chalcopyrite copper indium disulfide (#122) | HSE | calculated band gap: 1.2 eV [experimental value: band gap = 1.53 eV (chalcopyrite, 300 K)]
delafossite CuInO2 (R-3m), (10-10) surface, 4.8 Å film | SevenNet-l3i5 (machine-learned potential) | surface energy: 1.2 J/m²
wurtzite cadmium monoxide (11-20) surface (#186), 5.5 Å thick layer | GGA-PBEsol | electron affinity: 5.0 eV
1T-platinum(IV) selenide, free-standing 2D crystal, 2 layers thick | LDA | ionization potential: 5.1 eV
HgCdS2 (11-20) surface (#160), 6.2 Å thick layer | GGA-PBE (remark: doubtful: it includes the strain energy of another functional's geometry) | surface energy: 0.3 J/m²
B2 RuHf (110) surface, 11.3 Å thick layer | r²SCAN | density of states within about 0.2 eV of the Fermi level: 0.543 states/eV per atom
Sn2Ag2Co (#187) | PET-OMat-S (machine-learned potential) (remark: without LO-TO splitting) | top optical phonon: 204 cm⁻¹
Pt2Nb2SSe7 (#6) | PBE+D3(BJ) | density of states within about 0.4 eV of the Fermi level: 0.414 states/eV per atom
Nb2CN (100) surface (#44), 7.5 Å thick layer | r²SCAN | density of states within about 0.2 eV of the Fermi level: 0.681 states/eV per atom
CdZnMgO3 (#8) | r²SCAN | mean distance from Zn to its 4 nearest neighbours: 1.973 Å | mean distance from Cd to its 4 nearest neighbours: 2.180 Å
Nb3ZrC4 (#166) | GGA-PBEsol | lattice constant a: 3.181 Å | lattice constant c: 31.20 Å
SnTiSi8C10 (#6) | LDA | energy of formation: -0.1 eV per atom
NbTiSi2 (#71), with +0.5% equibiaxial strain parallel to (001) in the ordered crystal's frame | PBEsol+SOC | density of states within about 0.4 eV of the Fermi level: 0.517 states/eV per atom
Ga4TeSeS2 (#160), neutral V_Se center, 32-atom simulation cell | PBE+D3(BJ) | net spin moment of the cell: 0.061 μB | largest spin moment on one atom: 0.006 μB
Ge3Si (#115), In_Si center, on 1 of 8 sublattice sites | GGA-PBE | lattice constant a: 4.048 Å | lattice constant c: 5.711 Å | mean distance from the doped site to its 4 nearest neighbours: 2.600 Å | change in volume per atom: 1.869 %
dimagnesium silicate (#227) | GGA-PBE | bulk modulus: 166 GPa [experimental value: bulk modulus = 184 GPa (γ (spinel))]